First-principles data

CaSc2S4 in Pnma | r2SCAN+U, scaled to measurement | Mn²⁺ luminescence energy from r2SCAN+U 2.01 eV
CaSiTeO6 in P-6c2 | r2SCAN+U, scaled to measurement | Mn²⁺ luminescence energy from r2SCAN+U 2.20 eV
Sr2CdWO6 in P21/c | r2SCAN+U, scaled to measurement | Mn²⁺ luminescence energy from r2SCAN+U 1.81 eV
LiMgSbO4 in I-4 | r2SCAN+U, scaled to measurement | Mn²⁺ luminescence energy from r2SCAN+U 2.49 eV
CaGa2O4 in Pna21 | r2SCAN+U, scaled to measurement | Mn²⁺ luminescence energy from r2SCAN+U 2.16 eV